First-principles data

Within r2SCAN+rVV10, C13H18ClNO2 (No. 2) is found to have an electrons per atom (filled shells, C 2p) of 2.8, a band centre from the valence band top (filled shells, C 2p) of -4.65 eV, an electrons per atom (filled shells, H 1s) of 0.7, a band centre from the valence band top (filled shells, H 1s) of -5.35 eV, an electrons per atom (filled shells, O 2p) of 4.7 and a band centre from the valence band top (filled shells, O 2p) of -2.36 eV.
Within r2SCAN meta-GGA, CuY2Si2 (No. 12) is found to have a states at the Fermi level of 0.41 per eV per atom.
Within r2SCAN+rVV10, Nd2Xe5F46As6 (No. 12) is found to have a distance to the next valence band of 0.01 eV.
MnPt5Sn (P4/mmm) was studied in r2SCAN meta-GGA, where its magnetisation equals 0.43 T and its spin polarisation at Fermi level equals 12 %.